Crystal	Space group	Functional	Result
Y3Cu2CmO8	P4mm	r2SCAN+U	absolute value of the spin moment μ_S at the Cu site (SOC included) 0.56 μ_B; magnitude of the Cm spin magnetic moment with spin-orbit coupling 6.12 μ_B
Cs₃Ca₂PuCl₉	P3̄m1, No. 164	r2SCAN+rVV10	absolute value of the spin moment μ_S at the Pu site (SOC included) 5.22 μ_B
Ra₂AcRuO₆	C2/m, No. 12	DFT (r2SCAN)	absolute value of the spin moment μ_S at the Ru site (SOC included) 1.62 μ_B
CsInPu2Cl8	P2/m	r2SCAN+U	absolute value of the spin moment μ_S at the Pu site (SOC included) 4.53 μ_B